DFT results

When the reaction Nb(CH3)3Cl2(g) + 3 SiH3CH3(g) → NbSi2(s) + SiCl2(g) + 3/2 H2(g) + 6 CH4(g) is calculated with rev-vdW-DF2 (remark: this method missed its lab check, putting depositions too far uphill), the reaction energy (electronic) is -4.23 eV, the Gibbs free energy of reaction at 200 °C and 1 bar partial pressure of each gas is -6.14 eV, the Gibbs free energy of reaction at 300 °C and 1 bar partial pressure of each gas is -6.58 eV and the Gibbs free energy of reaction at 400 °C and 1 bar partial pressure of each gas is -7.01 eV. When the breakup of surface-bound CNH into adsorbed NH and a C adatom on the Si-terminated (011) face of IrSi (unit cell edges b < a < c) is calculated with RPBE//rev-vdW-DF2 (remark: not checked against measurements), the reaction energy with each species adsorbed separately is 1.78 eV. When an In atom (neighbours O at 2.10, 2.14, 2.19, 2.23, 2.28 and 2.41 Å; H at 2.05 Å; nearest metal Ga at 3.13 Å; 2.05 Å from the defect) at an O vacancy holding two H (charge +1; as two H on metals; the missing O was bonded to 1 In and 2 Ga; nearest metals Ga at 1.8 Å, In at 2.4 Å, In at 3.1 Å, Ga at 3.3 Å and Ga at 3.4 Å) in amorphous In-Ga mixed oxide with a molar In-to-Ga ratio of 1:2 is calculated with HSE06 on r²SCAN geometries (remark: a learned potential made the glass; this method's Ga and In couplings were 30 to 70% too small in two measured radicals; the isotropic part lacks core polarization; this form is never the stable one in HSE06), the ¹¹⁵In isotropic hyperfine coupling constant is -100 MHz, the smallest-magnitude principal value of the ¹¹⁵In hyperfine tensor is -76.0 MHz, the principal hyperfine parameter A_ii of ¹¹⁵In (second largest in magnitude) is -107 MHz and the A_max(¹¹⁵In) (hyperfine principal value of largest magnitude) is -118 MHz. We ran r²SCAN with HSE06 band edges on a substitutional P impurity at the Ge site (P_Ge) in tetragonal GeSi3 (space group P-4m2, no. 115) (an ordered alloy) (remark: a further charge may be stable; this method missed its lab check) and found that its most positive stable charge is 1 e and its lowest charge state that is stable is 0.00 e. We ran PBEsol ΔSCF on r²SCAN+rVV10 geometries on a C atom (bonded to H, C and N; one of 2 alike) of intact adsorbed 1,3-dimethylimidazol-2-ylidene on bare, unpassivated (100) TiN (coverage 0.86 per nm²) (remark: not checked against measurements; the hole is probably overscreened in this small cell; a charge-transfer final state, so the main line may lie higher) and found that its core-level C 1s binding-energy shift (relative to C bonded to H, C and N in gaseous IMe, after adding the adsorbate-free surface's work function) is -1.46 eV. When a substitutional Cu dopant (Cu_Co) in fcc cobalt is calculated with PBEsol (remark: the same calculation in RPBE missed its lab check), the isotropic elastic dipole (positive for lattice expansion) is 1.1 eV. We ran HSE06 on r²SCAN geometries on an extra Cu atom in amorphous ZrO2 (Fermi level at mid-gap) (remark: not checked against measurements; a learned potential made the glass) and found that its most stable charge state is 1 e. We ran rev-vdW-DF2 on an adlayer of SiH on Pt(111) (1.29 nm² cell) (remark: the surface itself rearranges; may be far too high, as forms that rebuild the surface were set aside) and found that its average formation energy per adsorbed species at 7.8 per square nanometre, relative to SiH4 and H2 in the gas phase is -1.89 eV. We ran rev-vdW-DF2 on r²SCAN+rVV10 geometries on the reaction Si-N + NH3 → Si-NH2 + H-N of one molecule with one Si-N bond in amorphous Hf2Si2O5N2 (at one 1.72 Å bond picked as typical, with the attacked Si bonded to 2 O and 2 N, and the leaving N to 3 Si at angles of 109° and 128° to the bond) (remark: barely checked against measurements; a learned potential made the glass; other bonds change too; probably about 0.2 eV too low, to judge by coupled cluster on molecules; the search is unsure in glasses with a metal; the attacked bond doesn't fully break) and found that its transition-state energy relative to the gas-phase molecule and pristine glass is 2.16 eV and its E_TS − E(lowest state of the molecule beside the bond) is 1.80 eV. When the dissociation of adsorbed CH3CHC into adsorbed CH2CHC and adsorbed H on the Ru/Si-terminated (110) surface of CsCl-type RuSi is calculated with harmonic transition-state theory on r²SCAN+rVV10//rev-vdW-DF2 (remark: the same calculation in rev-vdW-DF2 missed its lab check on barriers), the log10 k_fwd (s⁻¹) at 200 °C is -1.3, the log10 k_fwd (s⁻¹) at 300 °C is 1.2, the log10 k_fwd (s⁻¹) at 400 °C is 3.0 and the log₁₀(k_−1/s⁻¹), reverse step, per site with θ = 1 for each reacting adsorbate, T = 300 °C is 3.7. We ran rev-vdW-DF2 on surface decomposition of CH3NCH2* to CH2NCH2* + H* on the Si termination of NiSi2(111) (remark: not checked against measurements) and found that its reaction energy with each species adsorbed separately is 0.17 eV. When the band of the bend of OH bonded to Si (mixed with the Si-O stretch of OH bonded to Si; the 2nd highest in wavenumber of 4 such; one mode per cell) at the reacting site after the step O-H* + O-MoCl4* → (O)2MoCl3* + HCl (earlier: MoCl5 binds at O-H and loses Cl as HCl) on amorphous SiO2 with 4.1 OH per nm² (1.5 nm² cell) is calculated with rev-vdW-DF2 (remark: not checked against measurements; one small patch, and a learned potential made the glass; the product may have lower forms), the IR intensity per cell from the dynamic dipole normal to the surface is 20 km/mol. When the Al–CH3 scission step Al[MeC(NMe)2](CH3)* → Al[MeC(NMe)2]* + CH3* on CoAl(110) (Al/Co-terminated) (Me-amd: N,N'-dimethylacetamidinate) is calculated with r²SCAN+rVV10//rev-vdW-DF2 (remark: this method puts whole depositions too far uphill; the slab's lower magnetic state isn't used), the reaction energy with each species adsorbed separately is -0.40 eV. We ran HSE06 on W at an interstitial site (W_i) in c-silicon (charge +1, spin 1/2, about C3v symmetry, nucleus: Si with 4 Si at 2.35 to 2.37 Å, 5.93 Å from the atom with the most spin, mean of 3 alike) (remark: sensitive to the k-mesh; the isotropic part lacks core polarization) and found that its isotropic part of the ²⁹Si hyperfine tensor is -7.22 MHz and its silicon-29 dipolar hyperfine coupling constant (A∥ − A_iso)/2 is -0.98 MHz. When the gas-phase reaction MoBr5 + NH3 → MoBr4(NH2) + HBr is calculated with transition-state theory on CCSD(T)//PBE0-D3(BJ) (remark: not checked against measurements; the barrier from the reactants' complex may be much higher), the log10 of the pseudo-first-order rate coefficient (s⁻¹) at 200 °C under 100 Pa of the co-reactant is -2.5, the log10 of the pseudo-first-order rate coefficient (s⁻¹) at 300 °C under 100 Pa of the co-reactant is -1.8 and the log10 of the pseudo-first-order rate coefficient (s⁻¹) at 400 °C under 100 Pa of the co-reactant is -1.2. When a substitutional Au impurity at the Ga site (Au_Ga) in monoclinic IGZO (InGaZnO4) (space group P2/m, no. 10) (Ga and Zn ordered in rows, charge +1, spin 1/2, about Cs symmetry, nucleus: Ga with 5 O at 1.89 to 2.10 Å, 2.1 Å from the atom with the most spin) is calculated with HSE06 (remark: the isotropic part lacks core polarization), the isotropic hf interaction constant a of ⁶⁹Ga is -42.8 MHz and the Ga-69 dipolar hyperfine constant A_dip (A∥ = A_iso + 2A_dip) is -0.37 MHz. We ran r²SCAN-D4//PBE0-D3(BJ) on the gas-phase reaction SeMe(SiH3) → SeMe + SiH3 and found that its ΔH_diss(298 K) of the bond is 292.9 kJ mol⁻¹. We ran r²SCAN+rVV10 on a top Al atom (originally bonded to 2 O and 2 F) carrying 3 I (the surface has 3 F fewer) on a-Al2O3 with 7.2 F/nm² (1.11 nm² cell) (remark: a state may be metastable; one patch of a glass that a learned potential made; the surface is metastable, as it has a lower form) and found that its net Bader charge on the Al atom is 2.32 e, its Q_Bader(ligands, total) is -2.16 e, its distance the Al atom is displaced outwards is 1.03 Å, its length of the shortest bond between Al and a surface atom is 1.84 Å and its remaining surface coordination of the Al atom, ligands excluded is 1. When interstitial Ta in monoclinic HfO2 (space group P21/c) (charge 0, spin 1/2, about C1 symmetry, nucleus: Hf with 7 O at 2.02 to 2.23 Å, 3.35 Å from the atom with the most spin) is calculated with DD-PBE0 on HSE06 geometries, the local spin population from Voronoi analysis is 0.001 electrons. When the layered hexagonal polymorph of AlN (kept unbuckled) containing 2.08% zinc in its cation sublattice and 2.08% oxygen in its anion sublattice (stress-free, one quasi-random Al47ZnN47O cell) is calculated with HSE06 on r²SCAN+rVV10 geometries (remark: not checked against measurements), the valence-band maximum relative to that of the wurtzite phase, aligned at the anions is 1.03 eV and the conduction band edge position relative to the wurtzite conduction band edge, aligned at the anions is 0.35 eV. When P21/c ZrO2 co-doped with 12.5% La on the cation sublattice and 6.25% F on the anion sublattice (stress-free, one quasi-random Zr28La4O60F4 cell) is calculated with r²SCAN+rVV10 (remark: not checked against measurements), the mean high-frequency relative permittivity is 4.66. We ran PBEsol ΔSCF on r²SCAN+rVV10 geometries on a surface Zr atom (bonded to 6 O, and to Cl of the adsorbate; 1.3 Å below the adsorbate-free surface's top heavy atom; one of 3 alike) beside reacted SiH2Cl2 (split into ClH2Si (on O and Zr) and Cl (on Zr)) on clean (-111)-oriented monoclinic ZrO2 surface (coverage 0.75 per nm²) (remark: its lab check passed, but had no case like this; its calibration, in a metal, may not carry over; other products may be lower; less sure for a transition metal in a compound) and found that its Zr 3d5/2 XPS peak position on a binding-energy scale zeroed at the adsorbate-free surface's vacuum level and calibrated with one measured line is 186.48 eV. We ran RPBE on r²SCAN geometries on a recoil event initiated on the germanium sublattice of cubic SiGe (space group F-43m, no. 216) (bonded to 4 Si, 144-atom cell at 0 K, kicked along [0.17 -1 0.01], 48° from pointing at a bonded neighbour, on a line that passes 1.6 Å from the Si atom 4.3 Å ahead, one trajectory after a recoil of 18.8 eV) (remark: not checked against measurements) and found that its highest potential energy of any trajectory frame, referenced to the ideal crystal is 13.50 eV. When a single F-for-O substitution in an amorphous oxide with cation composition In:Ga:Zn = 2:3:1 (at an O site originally bonded to Ga at 1.95 Å, Ga at 2.12 Å, In at 2.13 Å, In at 2.30 Å) is calculated with HSE06 (remark: a learned potential made the glass; not checked against measurements; one site in one model), the reaction energy ΔE for V_O (charge 0) + ½F2 → filled site (charge +1) with E_F at the conduction band minimum (negative if favourable) is -4.55 eV and the reaction energy ΔE for V_O (charge +2) + ½F2 → filled site (charge +1) with E_F at the conduction band minimum (negative if favourable) is -4.87 eV.